{"formula": "α-cristobalite SiO2(101) with 4.9 Q3 silanols (single Si-OH) per nm²", "case": "reaction O-Hf(NEtMe)3* + H2S → O-Hf(NEtMe)2(SH)* + HNEtMe (co-reactant's ligand exchange; following O-H* + Hf(NEtMe)4 → O-Hf(NEtMe)3* + HNEtMe; the grafted Hf is bonded to one O and one OH of the surface), in-plane supercell area 1.63 nm²", "xc": "r2SCAN+rVV10", "length of the new Hf-S bond in the product [Å]": 2.49}